Calculated properties

[r2SCAN meta-GGA] O vacancy near the interface of SiO2 on the (0001) and (000-1) faces of 4H-SiC, 2.6 Å into the amorphous SiO2 from interface 2, the C face, (000-1), of 4H-SiC against SiO2, total charge 0, reaction: Si-Si + H2O → Si-OH + H-Si (remark: one path at one site in one model; the top is that of the reactants' approach, before the bond breaks; the reactants have a lower arrangement; the bond breaks after this top; only H's modes are counted, with one too many at the saddle; not checked against measurements): zero-point energy of the transition state minus that of the reactant state, with hydrogen = -0.008 eV, ZPE correction to E_a,fwd with D in place of H = -0.005 eV, ZPVE correction to the reverse reaction barrier with H = 0.056 eV, zero-point vibrational energy correction to the reverse activation barrier, deuterium isotope = 0.040 eV, ZPE(final state) − ZPE(initial state), H isotope = -0.064 eV, zero-point energy correction to the reaction energy, with deuterium = -0.045 eV